| Compound | Space group | System | Theory | Average volume per atom [A^3/atom] |
|---|---|---|---|---|
| ordered Ga$_{0.5}$Al$_{0.5}$P | No. 115 | -1.5% axial strain in the [100] direction | WC | 20.2 |